{"formula": "Mg4Au2Zn", "sg": "R-3m", "case": "Sn substituting for Zn, 1 in 7", "xc": "r²SCAN+SOC", "remark": "doubtful: it includes the strain energy of another functional's geometry", "substitution energy [eV]": 0.6}
{"formula": "CaIrFeGe₂", "sg": "#119", "case": "ruthenium substitutional on iron, 1 in 5", "xc": "SCAN+rVV10", "density of states within about 0.4 eV of the Fermi energy [states/eV per atom]": 0.506, "spin polarisation of the electronic states near the Fermi level [%]": -11.95, "M_tot per cell [μB]": 9.267, "maximum atom-resolved spin moment [μB]": 2.572}
{"formula": "CaYPt₄Sn₂", "sg": "#187", "case": "neutral platinum vacancy (next to 1 Ca, 4 Pt, 3 Sn and 3 Y), 32-atom cell", "xc": "mBEEF", "density of states within about 0.4 eV of the Fermi energy [states/eV per atom]": 0.481}
{"formula": "Nb₂Rh", "sg": "#140", "xc": "DFT-r2SCAN", "calculated bandgap energy [eV]": 0.0}
{"formula": "Ge₂Mg₂SeS₂Te", "sg": "#8", "xc": "WC", "conduction-band effective mass [m_0]": 0.37}
{"formula": "HfTiN₂", "sg": "#194", "case": "(112̄0) surface plane, 7.7 Å film", "xc": "mBEEF", "electron work function [eV]": 3.6}
{"formula": "Ti₂TaCo₃", "sg": "#123", "xc": "r²SCAN+rVV10", "V/N [A^3/atom]": 13}
{"formula": "Ca₃Co₂O₆", "sg": "#167", "xc": "BLYP", "calculated energy gap between occupied and unoccupied states [eV]": 0.000}
{"formula": "YSc₄", "sg": "#139", "case": "(110) surface plane, 9.3 Å film", "xc": "rev-vdW-DF2", "remark": "doubtful: it includes the strain energy of another functional's geometry", "specific surface energy [J/m²]": 1.2}
{"formula": "WTi₃O₈", "sg": "#10", "xc": "HSEsol", "density of states within about 0.4 eV of the Fermi energy [states/eV per atom]": 0.330}
{"formula": "NbNi4Al5", "sg": "P4/mmm", "case": "(110) surface, 8.1 Å film", "xc": "r²SCAN+rVV10", "specific surface energy [J/m²]": 2.1}
{"formula": "Sn₃S₄Se₂", "case": "isolated sheet", "xc": "HSE06@PBE", "calculated width of the largest electronic gap close to EF [eV]": 1.781, "calculated energy gap between occupied and unoccupied states [eV]": 1.781}